Computed values

Ca1 Cu4 Ga2 O14 Sr4 Y1 (C2) / r2SCAN / field gradient Vzz (Ga): -9.16 ×10²¹ V/m² / field gradient's asymmetry (Ga): 0.30 / quadrupole coupling size (Ga): 37.9 MHz / highest NQR line (Ga): 19.2 MHz
Hg1 K2 S4 Sn1 (C2) / r2SCAN+rVV10 / mean Bader charge (K): 0.83 e / mean Bader charge (Hg): 0.58 e / mean Bader charge (Sn): 1.56 e / mean Bader charge (S): -0.95 e
Al2 Ba3 F12 (Pnnm) / r2SCAN / hole mass (along b): 13 m_e
Co2 Fe1 Si1 (P4/mmm) / r2SCAN / permittivity at 633 nm (ε1): 15 / permittivity at 633 nm (ε2): 22
Ag3 Ga1 La2 (Imm2) / r2SCAN / width of hyperbolic range: 0.00 eV / mean interband ε2 from 800 to 2500 nm: 38
At1 Cl6 Se6 W1 (P-1) / r2SCAN+rVV10 / electrons per atom (filled shells, W 5d): 4.2 / electrons per atom (filled shells, Se 4p): 4.0 / band centre from the valence band top (filled shells, Se 4p): -3.62 eV / electrons per atom (filled shells, At 6p): 4.8 / band centre from the valence band top (filled shells, At 6p): -2.20 eV / electrons per atom (filled shells, Cl 3p): 5.3
Am1 Cr2 La3 O12 V2 (P2) / r2SCAN+U / largest spin moment within a sphere: 5.63 μB
Se4 Sn1 Y6 (Cmcm) / r2SCAN+rVV10 / states at the Fermi level: 0.58 per eV per atom
ScGaBr4 (C2/m) / r2SCAN+rVV10 / mean electron effective mass: 1.80 electron masses
Bi1 O6 Pd1 Sn1 (P-31c) / r2SCAN / net magnetic moment: 0.00 μB per atom
At2 H1 Y1 (P6_3/mmc) / r2SCAN+rVV10 / nearest neighbours (Y–H): 2.34 Å / nearest neighbours (Y–At): 3.21 Å
Ga12 Mg6 Rh1 (R-3) / r2SCAN / states at the Fermi level per eV per atom of its element (Rh 4d): 0.43 / states at the Fermi level per eV per atom of its element (Ga 4s): 0.098 / states at the Fermi level per eV per atom of its element (Ga 4p): 0.30